First-principles data

Formula  System  Theory  Remark  Result
N-for-O substitution near the SiO2/Si3N4 interface  at a depth of 5.2 Å in amorphous SiO2 from interface 2, 2-fold coordinated by Si  r2SCAN  one site in one model; not converged with the cell's size; the same calculation in HSE06 missed its lab check  defect level (0/-1) above EV of a-Si3N4 0.18 eV
an N vacancy near the interface of Si3N4 on the polar faces of GaN  1.8 Å into the amorphous Si3N4 from interface 2, the N face, (000-1), of GaN against Si3N4, at a site bonded to 3 Si  HSE06  one site in one model; this method missed its lab check  defect level (+2/+1) above EV of a-Si3N4 1.29 eV; (+2/+1) charge transition level below the CBM of amorphous Si3N4 3.16 eV; +1/-1 trap level above the GaN valence band edge 2.38 eV; depth of the (+1/-1) level below the GaN conduction band minimum 0.83 eV; defect level (+1/-1) above EV of a-Si3N4 2.05 eV; (+1/-1) charge transition level below the CBM of amorphous Si3N4 2.40 eV
V_N defect in the interface region of a-Al2O3 on a-Si3N4  at a depth of 3.1 Å in amorphous Si3N4 from interface 2, 3-fold coordinated by Si  HSE06  one site in one model; a metastable level; this method missed its lab check  defect level (0/-1) above EV of a-Si3N4 2.26 eV; (0/-1) charge transition level below the CBM of amorphous Si3N4 2.18 eV; defect level (0/-1) above EV of a-Al2O3 4.39 eV; (0/-1) charge transition level below the CBM of amorphous Al2O3 1.04 eV